Relaxed structures from a DFT study of In on Ge's site at the Lomer edge dislocation in Ge (Fd-3m)

They can include metastable forms and reference structures, such as a clean host or a free molecule. Learned potentials proposed many of the starting structures, and made any amorphous part.

The defect in the dipole's cell (Ge559In, charge +1), relaxed in r2SCAN:
560
Lattice="19.962 -20.1924 -2.0262 19.9653 20.1924 1.9898 0 0 16.0607" pbc="T T T"
Ge 20.056 -18.035 -0.02
Ge 22.159 -16.592 -0.023
Ge 18.186 -16.538 -0.016
Ge 20.504 -12.269 -0.022
Ge 24.509 -12.271 -0.026
Ge 16.602 -12.208 -0.018
Ge 12.664 -12.084 -0.015
Ge 10.648 -10.766 -0.009
Ge 14.674 -10.766 -0.016
Ge 18.574 -10.79 -0.02
Ge 22.51 -10.816 -0.025
Ge 26.573 -10.845 -0.027
Ge 8.64 -6.779 -0.006
Ge 12.639 -6.778 -0.013
Ge 16.522 -6.611 -0.017
Ge 20.401 -6.486 -0.024
Ge 24.441 -6.442 -0.028
Ge 28.569 -6.317 -0.002
Ge 32.655 -6.317 -0.006
Ge 10.641 -5.485 -0.008
Ge 6.773 -5.274 -0.006
Ge 14.51 -5.272 -0.011
Ge 18.361 -5.055 -0.02
Ge 22.343 -5.027 -0.025
Ge 26.412 -4.945 -0.034
Ge 34.811 -4.947 -0.04
Ge 30.611 -4.818 0.014
Ge 9.393 -1.32 -0.009
Ge 11.885 -1.321 -0.006
Ge 5.638 -0.827 -0.003
Ge 15.641 -0.826 -0.016
Ge 1.612 -0.746 -0.001
Ge 19.675 -0.745 -0.019
Ge 23.719 -0.684 -0.024
Ge 37.505 -0.686 -0.037
Ge 27.781 -0.524 -0.026
Ge 33.45 -0.524 -0.032
Ge 19.684 -19.443 1.987
Ge 22.343 -15.159 1.985
Ge 18.371 -15.125 1.99
Ge 20.407 -13.694 1.986
Ge 24.429 -13.739 1.982
Ge 16.53 -13.578 1.99
Ge 10.642 -9.429 1.997
Ge 14.669 -9.425 1.99
Ge 18.573 -9.396 1.988
Ge 22.512 -9.363 1.981
Ge 26.571 -9.353 1.99
Ge 30.611 -9.336 1.981
Ge 8.626 -8.11 2.002
Ge 12.662 -8.109 1.996
Ge 16.6 -7.981 1.991
Ge 20.5 -7.914 1.985
Ge 24.51 -7.913 1.98
Ge 28.573 -7.84 1.986
Ge 10.639 -4.183 1.999
Ge 6.863 -3.912 2.002
Ge 14.415 -3.911 1.995
Ge 18.167 -3.638 1.985
Ge 22.158 -3.592 1.981
Ge 26.276 -3.487 1.976
Ge 34.951 -3.491 1.972
Ge 30.616 -3.267 1.988
Ge 8.866 -2.609 1.998
Ge 12.413 -2.609 2.002
Ge 5.187 -2.224 2.004
Ge 16.094 -2.221 1.993
Ge 20.051 -2.152 1.989
Ge 24.078 -2.104 1.983
Ge 37.147 -2.106 1.969
Ge 28.246 -1.961 1.969
Ge 32.983 -1.962 1.963
Ge 8.275 1.966 2.002
Ge 13.007 1.966 1.996
Ge 4.111 2.109 2.005
Ge 17.176 2.107 1.993
Ge 21.2 2.154 1.989
Ge 25.145 2.235 1.993
Ge 36.086 2.238 1.98
Ge 28.845 2.607 1.97
Ge 32.389 2.608 1.974
Ge 10.64 3.238 1.998
Ge 6.306 3.494 2.001
Ge 14.979 3.49 1.997
Ge 19.096 3.595 1.995
Ge 23.078 3.649 1.997
Ge 26.841 3.909 1.983
Ge 34.393 3.91 1.975
Ge 30.617 4.183 1.979
Ge 8.623 7.828 1.999
Ge 12.668 7.827 1.997
Ge 16.746 7.916 1.995
Ge 20.752 7.917 1.993
Ge 24.654 7.98 1.986
Ge 28.592 8.107 1.981
Ge 10.646 9.338 1.997
Ge 14.68 9.344 1.995
Ge 18.744 9.369 1.994
Ge 22.682 9.397 1.989
Ge 26.585 9.424 1.987
Ge 24.727 13.578 1.987
Ge 16.819 13.745 1.993
Ge 20.852 13.699 1.992
Ge 22.891 15.132 1.989
Ge 18.914 15.161 1.989
Ge 20.053 -18.037 3.995
Ge 22.156 -16.593 3.991
Ge 18.177 -16.546 3.994
Ge 20.505 -12.267 3.993
Ge 24.505 -12.277 3.993
Ge 16.601 -12.208 3.997
Ge 12.664 -12.083 4
Ge 26.568 -10.855 3.993
Ge 10.648 -10.765 4.006
Ge 14.674 -10.765 3.999
Ge 18.574 -10.79 3.996
Ge 22.51 -10.816 3.99
Ge 8.64 -6.779 4.009
Ge 12.639 -6.778 4.003
Ge 16.523 -6.61 3.998
Ge 20.403 -6.486 3.991
Ge 24.437 -6.447 3.988
Ge 28.564 -6.307 3.987
Ge 32.66 -6.31 3.983
Ge 10.64 -5.484 4.007
Ge 6.772 -5.274 4.009
Ge 14.511 -5.272 4.004
Ge 18.363 -5.055 3.995
Ge 22.346 -5.027 3.99
Ge 34.814 -4.953 3.981
Ge 26.408 -4.949 3.986
Ge 30.612 -4.767 3.999
Ge 9.392 -1.32 4.006
Ge 11.885 -1.321 4.009
Ge 5.635 -0.828 4.012
Ge 15.643 -0.826 3.999
Ge 1.605 -0.748 4.013
Ge 19.681 -0.746 3.995
Ge 23.73 -0.688 3.99
Ge 37.495 -0.69 3.978
Ge 27.838 -0.551 3.982
Ge 33.393 -0.552 3.976
Ge 7.862 0.549 4.009
Ge 13.417 0.549 4.004
Ge 3.76 0.691 4.012
Ge 17.525 0.689 4.001
Ge 21.574 0.747 3.997
Ge 25.611 0.83 3.993
Ge 35.621 0.831 3.979
Ge 29.369 1.321 3.981
Ge 31.864 1.32 3.984
Ge 10.643 4.774 4.006
Ge 6.44 4.956 4.009
Ge 14.849 4.953 4.004
Ge 18.911 5.029 4.001
Ge 22.887 5.061 4.001
Ge 26.744 5.271 3.988
Ge 34.483 5.273 3.982
Ge 30.615 5.484 3.986
Ge 8.594 6.308 4.006
Ge 12.693 6.306 4.004
Ge 16.821 6.448 4.004
Ge 20.85 6.492 4.003
Ge 24.732 6.61 3.995
Ge 28.616 6.777 3.991
Ge 32.616 6.778 3.984
Ge 14.687 10.836 4.012
Ge 18.745 10.822 4.002
Ge 22.682 10.79 3.997
Ge 26.582 10.765 3.993
Ge 24.655 12.207 3.994
Ge 16.746 12.274 4
Ge 20.755 12.271 3.998
Ge 12.685 12.351 4.008
Ge 23.08 16.549 3.997
Ge 19.099 16.594 3.998
Ge 21.204 18.037 3.995
Ge 19.684 -19.443 6.003
Ge 22.34 -15.163 6
Ge 18.37 -15.126 5.998
Ge 20.406 -13.694 5.998
Ge 24.425 -13.745 5.997
Ge 16.529 -13.579 6.005
Ge 10.642 -9.428 6.012
Ge 14.669 -9.425 6.006
Ge 18.573 -9.396 6.003
Ge 22.511 -9.365 5.998
Ge 26.576 -9.345 5.996
Ge 30.61 -9.334 5.994
Ge 8.626 -8.11 6.017
Ge 12.662 -8.109 6.011
Ge 16.6 -7.981 6.006
Ge 20.501 -7.914 6
Ge 24.51 -7.914 5.997
Ge 28.584 -7.823 5.995
Ge 10.639 -4.182 6.014
Ge 6.863 -3.912 6.017
Ge 14.415 -3.911 6.01
Ge 18.169 -3.638 6.001
Ge 22.16 -3.593 5.997
Ge 26.279 -3.488 5.995
Ge 34.947 -3.493 5.991
Ge 30.616 -3.24 5.993
Ge 8.865 -2.609 6.013
Ge 12.413 -2.609 6.017
Ge 5.186 -2.224 6.019
Ge 16.095 -2.222 6.008
Ge 20.053 -2.152 6.004
Ge 24.081 -2.104 6
Ge 37.144 -2.107 5.986
Ge 28.25 -1.961 5.996
Ge 32.979 -1.962 5.99
Ge 8.274 1.965 6.016
Ge 13.008 1.965 6.011
Ge 4.109 2.108 6.02
Ge 17.178 2.106 6.007
Ge 21.203 2.153 6.003
Ge 25.159 2.222 6
Ge 36.07 2.225 5.987
Ge 28.842 2.607 5.99
Ge 32.39 2.607 5.994
Ge 10.64 3.236 6.013
Ge 6.304 3.492 6.015
Ge 14.98 3.489 6.012
Ge 19.099 3.593 6.009
Ge 23.086 3.641 6.007
Ge 26.841 3.911 5.998
Ge 34.392 3.912 5.99
Ge 30.617 4.181 5.993
Ge 8.623 7.825 6.016
Ge 12.669 7.823 6.014
Ge 16.75 7.911 6.014
Ge 20.752 7.919 6.008
Ge 24.655 7.98 6.001
Ge 28.592 8.108 5.997
Ge 10.646 9.334 6.013
Ge 14.685 9.334 6.015
Ge 18.744 9.37 6.009
Ge 22.683 9.397 6.004
Ge 26.586 9.424 6.002
Ge 24.726 13.578 6.002
Ge 16.823 13.74 6.009
Ge 20.851 13.699 6.007
Ge 22.89 15.131 6.004
Ge 18.912 15.16 6.005
Ge 20.055 -18.036 8.011
Ge 22.157 -16.594 8.008
Ge 18.185 -16.538 8.004
Ge 20.503 -12.269 8.008
Ge 24.505 -12.277 8.002
Ge 16.601 -12.208 8.012
Ge 12.664 -12.084 8.016
Ge 26.568 -10.855 7.999
Ge 10.648 -10.766 8.021
Ge 14.673 -10.766 8.014
Ge 18.574 -10.791 8.01
Ge 22.509 -10.818 8.005
Ge 8.64 -6.779 8.024
Ge 12.639 -6.778 8.018
Ge 16.523 -6.61 8.013
Ge 20.403 -6.486 8.006
Ge 24.437 -6.447 8.004
Ge 28.564 -6.307 8.004
Ge 32.66 -6.31 8.002
Ge 10.64 -5.484 8.022
Ge 6.772 -5.274 8.024
Ge 14.511 -5.272 8.019
Ge 18.363 -5.055 8.01
Ge 22.345 -5.027 8.007
Ge 34.814 -4.953 8.001
Ge 26.408 -4.949 8.006
Ge 30.612 -4.767 7.988
Ge 9.392 -1.32 8.021
Ge 11.885 -1.321 8.024
Ge 5.635 -0.828 8.027
Ge 15.643 -0.826 8.014
Ge 1.605 -0.748 8.029
Ge 19.681 -0.746 8.01
Ge 23.73 -0.688 8.008
Ge 37.495 -0.689 7.995
Ge 27.838 -0.551 8.01
Ge 33.393 -0.552 8.003
Ge 7.862 0.549 8.024
Ge 13.417 0.549 8.019
Ge 3.76 0.691 8.027
Ge 17.525 0.689 8.016
Ge 21.574 0.748 8.013
Ge 25.611 0.83 8.009
Ge 35.621 0.831 7.995
Ge 29.369 1.321 8.001
Ge 31.864 1.32 8.004
Ge 10.643 4.771 8.021
Ge 6.439 4.954 8.023
Ge 14.85 4.951 8.019
Ge 18.913 5.025 8.016
Ge 22.887 5.061 8.01
Ge 26.744 5.27 8.005
Ge 34.483 5.273 7.998
Ge 30.614 5.484 8
Ge 8.594 6.305 8.021
Ge 12.693 6.303 8.02
Ge 16.826 6.442 8.018
Ge 20.851 6.491 8.014
Ge 24.733 6.609 8.01
Ge 28.616 6.777 8.005
Ge 32.616 6.778 7.998
Ge 14.682 10.844 8.019
Ge 18.745 10.821 8.017
Ge 22.681 10.791 8.012
Ge 26.582 10.765 8.009
Ge 24.654 12.207 8.01
Ge 16.747 12.273 8.017
Ge 20.754 12.272 8.014
Ge 12.673 12.367 8.019
Ge 23.078 16.548 8.013
Ge 19.096 16.593 8.015
Ge 21.201 18.037 8.011
Ge 19.69 -19.443 10.018
Ge 22.343 -15.159 10.015
Ge 18.37 -15.128 10.017
Ge 20.405 -13.695 10.015
Ge 24.429 -13.739 10.013
Ge 16.53 -13.579 10.02
Ge 10.642 -9.429 10.027
Ge 14.669 -9.426 10.02
Ge 18.573 -9.397 10.018
Ge 22.511 -9.364 10.012
Ge 26.571 -9.353 10.003
Ge 30.61 -9.336 10.007
Ge 8.626 -8.111 10.032
Ge 12.662 -8.109 10.026
Ge 16.6 -7.981 10.021
Ge 20.5 -7.914 10.015
Ge 24.51 -7.914 10.013
Ge 28.573 -7.84 10.005
Ge 10.639 -4.182 10.029
Ge 6.863 -3.912 10.032
Ge 14.415 -3.911 10.025
Ge 18.167 -3.638 10.016
Ge 22.157 -3.592 10.014
Ge 26.276 -3.487 10.013
Ge 34.951 -3.491 10.01
Ge 30.616 -3.268 9.999
Ge 8.866 -2.609 10.028
Ge 12.413 -2.609 10.032
Ge 5.187 -2.224 10.035
Ge 16.094 -2.221 10.024
Ge 20.051 -2.152 10.02
Ge 24.077 -2.103 10.017
Ge 37.147 -2.106 10.003
Ge 28.246 -1.961 10.024
Ge 32.983 -1.962 10.017
Ge 8.275 1.965 10.032
Ge 13.007 1.965 10.026
Ge 4.111 2.108 10.035
Ge 17.176 2.107 10.023
Ge 21.2 2.153 10.019
Ge 25.144 2.234 10.007
Ge 36.085 2.238 9.993
Ge 28.845 2.607 10.011
Ge 32.388 2.608 10.014
Ge 10.64 3.237 10.029
Ge 6.305 3.492 10.031
Ge 14.979 3.489 10.027
Ge 19.096 3.594 10.026
Ge 23.078 3.648 10.017
Ge 26.841 3.909 10.013
Ge 34.393 3.91 10.005
Ge 30.617 4.183 10.008
Ge 8.623 7.825 10.028
Ge 12.669 7.823 10.026
Ge 16.75 7.91 10.023
Ge 20.753 7.917 10.022
Ge 24.655 7.979 10.016
Ge 28.592 8.107 10.012
Ge 10.646 9.334 10.028
Ge 14.685 9.334 10.021
Ge 18.745 9.368 10.025
Ge 22.682 9.396 10.019
Ge 26.586 9.424 10.017
Ge 24.726 13.578 10.017
Ge 16.823 13.74 10.025
Ge 20.851 13.699 10.022
Ge 22.89 15.132 10.02
Ge 18.912 15.16 10.023
Ge 20.056 -18.034 12.026
Ge 22.158 -16.592 12.022
Ge 18.181 -16.543 12.024
Ge 20.504 -12.269 12.023
Ge 24.509 -12.272 12.021
Ge 16.602 -12.208 12.027
Ge 12.664 -12.084 12.031
Ge 10.648 -10.766 12.036
Ge 14.674 -10.766 12.029
Ge 18.574 -10.79 12.026
Ge 22.51 -10.817 12.021
Ge 26.573 -10.845 12.02
Ge 8.64 -6.779 12.039
Ge 12.639 -6.778 12.033
Ge 16.522 -6.611 12.028
Ge 20.401 -6.486 12.021
Ge 24.44 -6.442 12.019
Ge 28.569 -6.317 11.993
Ge 32.655 -6.318 11.991
Ge 10.64 -5.485 12.037
Ge 6.773 -5.274 12.039
Ge 14.51 -5.272 12.034
Ge 18.361 -5.055 12.026
Ge 22.343 -5.027 12.023
Ge 26.412 -4.945 12.025
Ge 34.811 -4.947 12.021
Ge 30.611 -4.819 11.973
Ge 9.393 -1.32 12.036
Ge 11.885 -1.321 12.039
Ge 5.638 -0.827 12.042
Ge 15.641 -0.826 12.03
Ge 1.611 -0.747 12.044
Ge 19.675 -0.745 12.025
Ge 23.719 -0.684 12.022
Ge 37.505 -0.686 12.01
Ge 27.781 -0.524 12.018
Ge 33.451 -0.523 12.011
Ge 7.864 0.55 12.04
Ge 13.416 0.549 12.034
Ge 3.764 0.692 12.043
Ge 17.521 0.69 12.031
Ge 21.568 0.748 12.028
Ge 25.588 0.849 12.009
Ge 35.644 0.851 11.995
Ge 29.366 1.308 12.015
Ge 31.869 1.309 12.018
Ge 10.643 4.774 12.036
Ge 6.44 4.956 12.039
Ge 14.848 4.953 12.034
Ge 18.91 5.029 12.032
Ge 22.887 5.059 12.028
Ge 26.743 5.269 12.02
Ge 34.484 5.272 12.013
Ge 30.614 5.484 12.016
Ge 8.594 6.308 12.037
Ge 12.693 6.306 12.035
Ge 16.821 6.448 12.034
Ge 20.851 6.49 12.031
Ge 24.732 6.609 12.025
Ge 28.615 6.776 12.021
Ge 32.616 6.777 12.014
Ge 14.687 10.835 12.025
Ge 18.746 10.821 12.032
Ge 22.682 10.79 12.026
Ge 26.582 10.764 12.024
Ge 24.655 12.207 12.025
Ge 16.747 12.274 12.034
Ge 20.755 12.271 12.029
Ge 12.685 12.351 12.029
Ge 23.08 16.549 12.028
Ge 19.099 16.594 12.031
Ge 21.203 18.037 12.026
Ge 19.691 -19.442 14.033
Ge 22.343 -15.159 14.031
Ge 18.37 -15.127 14.033
Ge 20.406 -13.695 14.031
Ge 24.43 -13.738 14.028
Ge 16.53 -13.579 14.035
Ge 10.642 -9.429 14.042
Ge 14.669 -9.425 14.036
Ge 18.573 -9.396 14.033
Ge 22.513 -9.363 14.028
Ge 26.582 -9.337 14.026
Ge 30.61 -9.329 14.025
Ge 8.626 -8.111 14.047
Ge 12.662 -8.109 14.042
Ge 16.6 -7.981 14.037
Ge 20.501 -7.914 14.03
Ge 24.511 -7.912 14.027
Ge 28.589 -7.814 14.026
Ge 10.64 -4.183 14.044
Ge 6.866 -3.912 14.047
Ge 14.413 -3.911 14.041
Ge 18.16 -3.638 14.031
Ge 22.14 -3.591 14.028
Ge 26.247 -3.462 14.025
Ge 34.979 -3.464 14.021
In 30.617 -3.136 14.023
Ge 8.868 -2.609 14.044
Ge 12.413 -2.609 14.047
Ge 5.192 -2.224 14.05
Ge 16.09 -2.221 14.039
Ge 20.041 -2.152 14.035
Ge 24.054 -2.108 14.031
Ge 37.17 -2.11 14.017
Ge 28.161 -1.901 14.027
Ge 33.068 -1.899 14.02
Ge 8.276 1.967 14.047
Ge 13.007 1.966 14.042
Ge 17.175 2.107 14.038
Ge 21.199 2.155 14.034
Ge 25.15 2.228 14.03
Ge 36.08 2.232 14.017
Ge 28.845 2.604 14.02
Ge 32.388 2.606 14.024
Ge 10.64 3.238 14.044
Ge 6.306 3.494 14.046
Ge 14.979 3.49 14.043
Ge 19.096 3.595 14.041
Ge 23.083 3.644 14.038
Ge 26.842 3.907 14.028
Ge 34.392 3.909 14.02
Ge 30.617 4.182 14.024
Ge 8.623 7.828 14.044
Ge 12.668 7.826 14.042
Ge 16.746 7.916 14.042
Ge 20.752 7.917 14.038
Ge 24.654 7.98 14.032
Ge 28.592 8.107 14.027
Ge 10.645 9.338 14.044
Ge 14.68 9.344 14.042
Ge 18.744 9.369 14.04
Ge 22.682 9.396 14.034
Ge 26.585 9.424 14.032
Ge 24.727 13.578 14.032
Ge 16.819 13.745 14.041
Ge 20.852 13.699 14.037
Ge 22.891 15.132 14.035
Ge 18.914 15.161 14.038
Ge 4.111 2.11 14.05
Ge 13.416 0.55 16.05
Ge 17.522 0.69 16.047
Ge 21.568 0.748 16.044
Ge 35.644 0.851 16.039
Ge 29.366 1.309 16.028
Ge 31.868 1.309 16.03
Ge 14.848 4.953 16.049
Ge 18.91 5.029 16.047
Ge 22.887 5.059 16.043
Ge 26.743 5.269 16.034
Ge 34.484 5.272 16.028
Ge 30.614 5.484 16.03
Ge 16.821 6.449 16.049
Ge 20.851 6.491 16.047
Ge 24.732 6.609 16.04
Ge 28.615 6.776 16.036
Ge 32.616 6.777 16.029
Ge 18.744 10.822 16.047
Ge 22.681 10.791 16.042
Ge 26.581 10.764 16.039
Ge 14.676 10.852 16.049
Ge 24.654 12.207 16.04
Ge 16.745 12.276 16.048
Ge 20.754 12.272 16.044
Ge 12.669 12.377 16.049
Ge 23.087 16.549 16.043
Ge 19.118 16.597 16.045
Ge 21.216 18.038 16.041
Ge 7.864 0.55 16.055
Ge 3.764 0.692 16.058
Ge 25.588 0.849 16.054
Ge 10.643 4.775 16.051
Ge 6.44 4.956 16.054
Ge 8.594 6.309 16.052
Ge 12.693 6.307 16.05
